Computed values

According to r²SCAN+rVV10, a surface Ru atom (bonded to 6 Al and 4 Ru, and to N of the adsorbate; 0.2 Å above the adsorbate-free surface's top heavy atom; one of 2 alike) beside intact adsorbed NH2 on clean RuAl(110) (coverage 1.00 per nm²) has a shortest bond length Ru-Al of 2.59 Å, a longest bond length Ru-Al of 2.75 Å, a shortest bond length Ru-Ru of 2.87 Å, a longest bond length Ru-Ru of 3.09 Å and a bond length Ru-N (to the adsorbate) of 2.09 Å.